According to r2SCAN+SOC, a (110)-oriented surface of InPdPtY in F-43m (film 7.1 angstroms in thickness) has a work function of 3.7 eV.

According to HSE06, the (11-20) surface of Y3PtZn2 in P-3m1 (9.8 Å film) has a work function of 3.5 eV.

At the HSE06 level, a neutral Se-on-Ag antisite in a sheet of AgSeO3 (20-atom cell) (remark: doubtful) shows a work function of 6.0 eV.

According to HSE06, a (001)-oriented surface of Ir2Ta in I4_1/amd (film 12.0 angstroms in thickness) has a work function of 5.0 eV.

According to PBEsol, a (010)-oriented surface of Sn2GaNb5 in C2/c (film 10.6 angstroms in thickness) has a work function of 4.4 eV.

At the vdW-DF3-opt2 level, the (100) surface of Au3AgIn5 in I-4m2 (9.2 Å film) shows a work function of 4.4 eV.

According to SG4, a (100)-oriented surface of Al5Ni2Ta in I4/mmm (film 9.8 angstroms in thickness) has a work function of 4.4 eV.

According to PBEsol, a (100)-oriented surface of NiRhMo2 in I4/mmm (film 7.5 angstroms in thickness) has a work function of 4.5 eV.

At the HSE06 level, a (100) film of ZrIn3 (about 11 Å thick) shows a work function of 4.2 eV.

According to PBEsol, a (110)-oriented surface of Zn3Zr2 in Fdd2 (film 7.7 angstroms in thickness) has a work function of 3.4 eV.

According to HSE12s, a (11-20)-oriented surface of Zn2Au2CaSr in P-3m1 (film 9.0 angstroms in thickness) has a work function of 3.1 eV.

According to PBEsol, a (10-10)-oriented surface of Sc8Te in P-62m (film 14.5 angstroms in thickness) has a work function of 3.4 eV.

At the optB86b-vdW level, a (0001)-oriented surface of Mo3Ta2 in R-3m (film 18.5 angstroms in thickness) shows a work function of 4.1 eV.

At the PBEsol level, a (001)-oriented surface of Ni2Cr in I4/mmm (film 16.0 angstroms in thickness) shows a work function of 4.6 eV.

At the MVS level, a slab cut parallel to the (10-10) plane of Ga2InNi2 (film thickness ~11 Å, plane indexed on the ordered lattice) shows a work function of 4.8 eV.

According to r2SCAN, a slab cut parallel to the (11-20) plane of VTi2WC4 (ca. 8 Å thick) has a work function of 4.1 eV.